{"formula": "substrate-free Hf0.5Zr0.5O2 film with a thickness of 6 cation layers, cut parallel to the (011) plane of the polar Pca21 crystal", "case": "polar axis c, Hf and Zr in alternate planes, bare", "xc": "r²SCAN+rVV10", "remark": "the same calculation in HSE06 missed its lab check; it may have no barrier to the lower form; only metastable; the k-mesh can miss a band edge", "ionization energy from the bulk VBM at the positive polar surface [eV]": 6.55, "E_vac − E_VBM(bulk) at the negative polar surface [eV]": 7.23}
{"formula": "a free-standing (100) film of 3 cation layers cut from antipolar orthorhombic (Pbca) HfO2", "case": "indexed on a 10.0 × 5.2 × 5.0 Å cell, bare", "xc": "r²SCAN+rVV10", "remark": "the same calculation in HSE06 missed its lab check; it may have no barrier to the lower form; only metastable; the k-mesh can miss a band edge", "bulk-referenced IP of the surface with the higher vacuum energy [eV]": 8.09, "bulk-referenced IP of the surface with the lower vacuum energy [eV]": 7.85}
{"formula": "substrate-free ZrO2 film with a thickness of 6 cation layers, cut parallel to the (001) plane of the polar Pca21 crystal", "case": "polar axis c, at -1.5% biaxial strain, with 1 × (OH⁻ added on the positive face and H⁺ added on the negative face) per 26 Å² cell", "xc": "HSE06 on r²SCAN+rVV10 geometries", "remark": "this method missed its lab check; sensitive to the arrangement of H; the k-mesh can miss a band edge", "ionization energy from the bulk VBM at the positive polar surface [eV]": 7.45, "E_vac − E_VBM(bulk) at the negative polar surface [eV]": 7.87}